Simulation summary

step Ir(acac)(CO)2* → Ir(CO)2* + acac* on an Ir(211) slab carrying 7.7 preadsorbed CO per nm², 1.82 nm² cell, acac: acetylacetonate / harmonic transition-state theory on optB88-vdW//rev-vdW-DF2 (remark: the same calculation in rev-vdW-DF2 missed its lab check on clean surfaces' barriers; may be too fast, as any rise to the separated fragments isn't counted) / log10 of the reactive sticking probability at 300 °C, assuming no blocking by the layer: 0.0